DFT results

Within DFT (r2SCAN), Ta2S5 (P2/m, no. 10) is found to have an E_form of -0.8 eV/atom. Ca2AsH (P4/mmm) was studied in PET-OMAD-S (machine-learned potential), where its E_form equals -0.9 eV/atom. Within DFT (PBE), MgSnZnO3 (P3m1) is found to have an E_form of -1.6 eV/atom. Within AM05, Pb2ZrTiO6 (PZT 50/50) (P4/mmm, no. 123) (remark: doubtful: it includes the strain energy of another functional's geometry) is found to have an E_form of -2.4 eV/atom.